Calculated properties

crystal & case & method & remark & formation energy of the O-rich interface from the stoichiometric one, referenced to O2 at 0 K without correction [eV per O added] \\
\hline
shorted FeCAP made of (111)-oriented Pca21 ZrO2 and Ru(0001) electrodes & 6 cation planes thick, hcp Ru strained to fit the film, abrupt single-domain model, polarization counted from cubic fluorite, with 1/2 O added for each outermost cation at its top interface, polarized toward the top interface & RPBE on r2SCAN+rVV10 geometries & not checked against measurements; includes any change in the interface's reconstruction & -2.60 \\